DFT results

Experimentally, unstrained ZnO (P63mc) has a band gap of 3.2 eV (bulk). Calculations on rock salt ZnO (Fm-3m) (-3% biaxial strain in the (110) plane, other dimensions held) with DFT-PBEsol yield a computed minimum vertical band gap of 2.703 eV.